When a Ga–Sc defect pair (Ga$_\text{Si}$–Sc$_\text{Si}$) in 4H-SiC (4H polytype, charge -1, spin 1/2, on the hexagonal site of Si and the quasi-cubic site of Si, about Cs symmetry, nucleus: C with 3 Si at 1.82 to 1.85 Å and 1 Sc at 2.10 Å, 3.59 Å from the atom with the most spin, mean of 2 alike) is calculated with HSE, the ¹³C Fermi contact term a is 2.18 MHz, the dipolar ¹³C hyperfine coupling constant T (A∥ = a$_{iso}$ + 2T) is 2.81 MHz, the net unpaired spin inside the atomic Voronoi polyhedron is 0.025 electrons and the p-projected spin magnetization within the atom's PAW sphere is 0.015 electrons.